Computed values

Compound	System	Method	Remark	Result
reconstructed a-InGaZnO₄ surface with OH	recoil ejection of H from the surface, individual trajectory of hydrogen recoiling perpendicularly outward from the very top of the slab, initial kinetic energy 6.049 eV, 1 H–O bond to the surface, 0 K, 1.16 nm² cell	r²SCAN molecular dynamics	a learned potential made the glass	backward pull on the H atom 1.67 fs into the trajectory 5.28 eV/Å; backward pull on the H atom 3.85 fs into the trajectory 4.33 eV/Å; backward pull on the H atom 7.53 fs into the trajectory 1.49 eV/Å; backward pull on the H atom 15.1 fs into the trajectory 0.15 eV/Å
pristine Si(100) in the p(2×2) buckled-dimer reconstruction after an uptake of 0.8 HBr nm⁻²	recoil ejection of H from the surface, PKA: H with 1 H–Si bond to the surface, depth from topmost atom: 0.63 Å, E_PKA = 3.687 eV, direction: outward normal, cell: 1.18 nm², temperature: 0 K, one trajectory	r²SCAN molecular dynamics	-	backward pull on the H atom 2.14 fs into the trajectory 2.94 eV/Å; backward pull on the H atom 4.96 fs into the trajectory 2.41 eV/Å; backward pull on the H atom 9.22 fs into the trajectory 0.78 eV/Å; backward pull on the H atom 15.28 fs into the trajectory 0.31 eV/Å